r2SCAN predicts that a rhodium interstitial defect (Rh_i) in Ti2AlC (space group P6_3/mmc, hexagonal) has a magnetic moment of Rh of 0 μB, a relaxation volume of 9.5 Å³, a shortest Rh-Al distance of 2.31 Å and a shortest Rh-Ti distance of 2.60 Å.